DFT results

tetragonal SnInMg$_{14}$ (P4/mmm), Mg-site Ga (site 2 of 5), substituted fraction x = 1/28
functional: GAM
substitution energy E$_{sub}$: -0.30 eV

trigonal ordered ZnSe$_{0.5}$Te$_{0.5}$ (P3m1), Te-site Bi (site 4 of 4), substituted fraction x = 1/12
functional: PBEsol
substitution energy E$_{sub}$: 1.84 eV

ScS (P63/mmc), In substituting for Sc, 1 in 16
functional: r2SCAN+rVV10
substitution energy E$_{sub}$: 4.37 eV

hexagonal yttrium indate (P6$_3$cm), O-site Si (site 3 of 4), substituted fraction x = 1/18
functional: r2SCAN+D3(BJ)-ATM
substitution energy E$_{sub}$: 9.01 eV